Calculated properties

Within DD-PBE0 on HSE06 geometries, N on O's site next to Ti on In's site in bixbyite In2O3 [Ia-3] (charge +1, spin 1/2, on the In site with 6 O at a mean 2.19 Å, about C1 symmetry, nucleus: In with 5 O at 2.14 to 2.22 Å and 1 N at 2.21 Å, 2.21 Å from the atom with the most spin) (remark: this charge is never the stable one) is found to have a NQCC of ¹¹⁵In of 117 MHz and a net spin within the atom's Voronoi cell of -0.005 electrons.